First-principles data

At the SCAN level, hcp rhodium (+2.4% strain applied along the [11-20] axis) shows a density of states N(E) averaged over approximately EF ± 0.2 eV of 1.688 states/eV per atom.